Computed values

transition-state theory on ωB97M-V//r2SCAN+rVV10 predicts that the reaction Mo(CO)6 → Mo(CO)5* + CO on non-crystalline Si3N4 with areal densities of 4.3 F and 4.3 NH per square nanometre (supercell area 1.16 nm², p_gas = 10 Pa) (remark: r2SCAN+rVV10 missed its lab check on sticking probabilities; its edge-sharing tetrahedra may be unusually reactive; one patch of a glass that a learned potential made; the slab has a lower form) has a log10 of the net rate per site in s⁻¹, ignoring competing reactions (150 °C) of -8.1, a log10 of the net rate per site in s⁻¹, ignoring competing reactions (250 °C) of -6.5, a log10 of the net rate per site in s⁻¹, ignoring competing reactions (350 °C) of -5.4 and a log10 of the net rate per site in s⁻¹, ignoring competing reactions (450 °C) of -4.6.
transition-state theory on ωB97M-V//r2SCAN+rVV10 gives the reaction SiMe(NMe2)3 → SiC7H21N3(H)* (in which the surface's O-H bond parts, with what it took from the surface in brackets; SiMe(NMe2)3 = tris(dimethylamino)(methyl)silane) on amorphous SiO2 film surface with an areal OH density of 4.1/nm² (supercell area 1.45 nm², p_gas = 10 Pa) (remark: r2SCAN+rVV10 missed its lab check on sticking probabilities; one patch of a glass that a learned potential made; the adsorbed and transition states count from slightly different forms of the surface; the product can fall back, so it assumes a further step that takes 1 s; the reference surface relaxed to a lower form; the slab has a lower form) a log10 of the net rate per site in s⁻¹, ignoring competing reactions (150 °C) of -0.3, a log10 of the net rate per site in s⁻¹, ignoring competing reactions (250 °C) of -3.2, a log10 of the net rate per site in s⁻¹, ignoring competing reactions (350 °C) of -5.1 and a log10 of the net rate per site in s⁻¹, ignoring competing reactions (450 °C) of -6.6.